DFT results

Calculations on hydrogen interstitial defect in a-In-Zn-O, In/Zn = 5/1 (S7 (174-atom structural model)) with HISS + transition-state theory with r²SCAN prefactors (remark: a learned potential made the glass; the activation energy is too high, to judge by measurements) yield a log10 of the defect's diffusivity in cm²/s (charge +1, at 100 °C) of -18.6, a log10 of the defect's diffusivity in cm²/s (charge +1, at 200 °C) of -14.9 and a log10 of the defect's diffusivity in cm²/s (charge +1, at 400 °C) of -10.7.